Simulation summary

compound	symmetry	functional	result
tetragonal WPt₉Cu₂	P4/mmm	r²SCAN	Im ε_inter at ħω = 3 eV 18; Im ε_inter at ħω = 5 eV 6.1
SrAg5In2	Immm	r²SCAN	Im ε_inter at ħω = 3 eV 5.0; Im ε_inter at ħω = 5 eV 4.2
LiPd6Be5	Immm	r²SCAN	Im ε_inter at ħω = 0.5 eV 47; Im ε_inter at ħω = 0.75 eV 33; Im ε_inter at ħω = 1 eV 25; Im ε_inter at ħω = 1.25 eV 19; Im ε_inter at ħω = 1.5 eV 17; Im ε_inter at ħω = 2 eV 15
orthorhombic CaLa₂Cu₂Zn₂Si₄	Immm	r²SCAN	Im ε_inter at ħω = 3 eV 16; Im ε_inter at ħω = 5 eV 7.9
rhombohedral Ca₂IrAl₃	R3̄m	r²SCAN	Im ε_inter at ħω = 3 eV 8.9; Im ε_inter at ħω = 5 eV 6.1
SrLa3Rh8	R3m	r²SCAN	Im ε_inter at ħω = 3 eV 17; Im ε_inter at ħω = 5 eV 8.8
1T-CrS₂	-	r2SCAN+rVV10	Im ε_inter at ħω = 0.5 eV 24; Im ε_inter at ħω = 0.75 eV 16; Im ε_inter at ħω = 1 eV 15; Im ε_inter at ħω = 1.25 eV 13; Im ε_inter at ħω = 1.5 eV 7.0; Im ε_inter at ħω = 2 eV 6.8
orthorhombic Co₅In	Cmmm	r²SCAN	Im ε_inter at ħω = 0.5 eV 57; Im ε_inter at ħω = 0.75 eV 34; Im ε_inter at ħω = 1 eV 26; Im ε_inter at ħω = 1.25 eV 19; Im ε_inter at ħω = 1.5 eV 20; Im ε_inter at ħω = 2 eV 15
Y4Ni3In16	P4/mmm	r²SCAN	Im ε_inter at ħω = 0.5 eV 82; Im ε_inter at ħω = 0.75 eV 59; Im ε_inter at ħω = 1 eV 42; Im ε_inter at ħω = 1.25 eV 39; Im ε_inter at ħω = 1.5 eV 36; Im ε_inter at ħω = 2 eV 31
Pd8AuIn2	C2/m	r²SCAN	Im ε_inter at ħω = 0.5 eV 63; Im ε_inter at ħω = 0.75 eV 59; Im ε_inter at ħω = 1 eV 36; Im ε_inter at ħω = 1.25 eV 28; Im ε_inter at ħω = 1.5 eV 24; Im ε_inter at ħω = 2 eV 17
SrIr3B2	P6/mmm	r²SCAN	Im ε_inter at ħω = 0.5 eV 17; Im ε_inter at ħω = 0.75 eV 19; Im ε_inter at ħω = 1 eV 27; Im ε_inter at ħω = 1.25 eV 19; Im ε_inter at ħω = 1.5 eV 12; Im ε_inter at ħω = 2 eV 11
monoclinic CaMg₃Ga₂	C2/m	r²SCAN	Im ε_inter at ħω = 3 eV 13; Im ε_inter at ħω = 5 eV 3.2
hexagonal Cu₆ZnGe	P6̄m2	r²SCAN	Im ε_inter at ħω = 3 eV 8.2; Im ε_inter at ħω = 5 eV 7.6
Pd2Ag2Bi	C2/m	r²SCAN	Im ε_inter at ħω = 0.5 eV 38; Im ε_inter at ħω = 0.75 eV 38; Im ε_inter at ħω = 1 eV 35; Im ε_inter at ħω = 1.25 eV 26; Im ε_inter at ħω = 1.5 eV 21; Im ε_inter at ħω = 2 eV 16
monoclinic Pt₅Cu₂	C2/c	r²SCAN	Im ε_inter at ħω = 0.5 eV 147; Im ε_inter at ħω = 0.75 eV 112; Im ε_inter at ħω = 1 eV 82; Im ε_inter at ħω = 1.25 eV 53; Im ε_inter at ħω = 1.5 eV 35; Im ε_inter at ħω = 2 eV 22
orthorhombic LaSnGe	Cmcm	r²SCAN	Im ε_inter at ħω = 3 eV 14; Im ε_inter at ħω = 5 eV 9.2
monoclinic Sr₃Mg₂Sn₄	C2/m	r²SCAN	Im ε_inter at ħω = 0.5 eV 6.7; Im ε_inter at ħω = 0.75 eV 7.0; Im ε_inter at ħω = 1 eV 9.3; Im ε_inter at ħω = 1.25 eV 10; Im ε_inter at ħω = 1.5 eV 14; Im ε_inter at ħω = 2 eV 22
ScPdAg	Cmcm	r²SCAN	Im ε_inter at ħω = 0.5 eV 56; Im ε_inter at ħω = 0.75 eV 45; Im ε_inter at ħω = 1 eV 22; Im ε_inter at ħω = 1.25 eV 21; Im ε_inter at ħω = 1.5 eV 18; Im ε_inter at ħω = 2 eV 15
monoclinic AgZn₅Al₄	C2/m	r²SCAN	Im ε_inter at ħω = 0.5 eV 150; Im ε_inter at ħω = 0.75 eV 82; Im ε_inter at ħω = 1 eV 51; Im ε_inter at ħω = 1.25 eV 37; Im ε_inter at ħω = 1.5 eV 22; Im ε_inter at ħω = 2 eV 18
hexagonal LaScGa₄	P6/mmm	r²SCAN	Im ε_inter at ħω = 0.5 eV 36; Im ε_inter at ħω = 0.75 eV 36; Im ε_inter at ħω = 1 eV 33; Im ε_inter at ħω = 1.25 eV 33; Im ε_inter at ħω = 1.5 eV 35; Im ε_inter at ħω = 2 eV 20
trigonal La₂Au₆Ga	P3̄m1	r²SCAN	Im ε_inter at ħω = 3 eV 5.4; Im ε_inter at ħω = 5 eV 7.6
tetragonal Y₈InS₄	I4/m	r2SCAN+rVV10	Im ε_inter at ħω = 0.5 eV 45; Im ε_inter at ħω = 0.75 eV 46; Im ε_inter at ħω = 1 eV 31; Im ε_inter at ħω = 1.25 eV 20; Im ε_inter at ħω = 1.5 eV 16; Im ε_inter at ħω = 2 eV 11
rhombohedral LaScPd₂	R3̄m	r²SCAN	Im ε_inter at ħω = 3 eV 11; Im ε_inter at ħω = 5 eV 8.1
cubic MnNiRhAl	F4̄3m	r²SCAN	Im ε_inter at ħω = 3 eV 12; Im ε_inter at ħω = 5 eV 8.6